Computed values

## amorphous InGaZnO4 of low density (4.75 g/cm³), O atom (neighbours Ga at 1.85 Å (which has 4 O), In at 2.13 Å (5 O), In at 2.14 Å (5 O)), defect-free, quenched sample 1
r²SCAN ΔSCF results
remark: not checked against measurements; a learned potential made the glass
O 1s core-level binding energy shift relative to the O average in the defect-free film: -0.05 eV